(110)-oriented silicon in which every top surface atom carries one H atom, etch step (*Si)(*SiH)2Si• + XeF2(g) → (*Si)(*SiH)2SiF + XeF(g) (the dangling bond taking F from XeF2), cell area 1.25 nm² / transition-state theory on RPBE//r²SCAN+rVV10 (remark: r2SCAN+rVV10 missed its lab check on barriers; a barrierless path may exist; semilocal DFT tends to lower or remove radicals' barriers) / log₁₀[r(1 Torr, 250 °C)/s⁻¹] for reaction from the gas phase (r per free site) 0.3 / log₁₀[r(1 Torr, 600 °C)/s⁻¹] for reaction from the gas phase (r per free site) 1.5
hydroxylated (101) surface of α-cristobalite SiO2, 4.9 OH nm⁻², all single silanols, reaction O-Ni(C5H5)* + NH3 → O-Ni(NH2)* + CpH (co-reactant's ligand exchange; following O-H* + NiCp2 → O-Ni(C5H5)* + CpH; the grafted Ni is bonded to one O of the surface), 1.63 nm² supercell / transition-state theory on RPBE//r²SCAN+rVV10 (remark: r2SCAN+rVV10 missed its lab check on barriers) / log10 of the gas-surface reaction rate in s⁻¹ per free site at a reactant gas pressure of 1 Torr and 100 °C -22.1 / log10 of the gas-surface reaction rate in s⁻¹ per free site at a reactant gas pressure of 1 Torr and 200 °C -17.0 / log10 of the gas-surface reaction rate in s⁻¹ per free site at a reactant gas pressure of 1 Torr and 300 °C -13.7 / log10 of the gas-surface reaction rate in s⁻¹ per free site at a reactant gas pressure of 1 Torr and 400 °C -11.3 / log10 of the surface reaction rate constant in s⁻¹, starting from the adsorbed state, at 100 °C -15.7 / log10 of the surface reaction rate constant in s⁻¹, starting from the adsorbed state, at 200 °C -9.7